We ran GGA-PBE on Cu3In5Al (P3m1) (lattice fixed to that of Pt3In5Al) and found that its density of states within about 0.2 eV of the Fermi level is 0.339 states/eV per atom.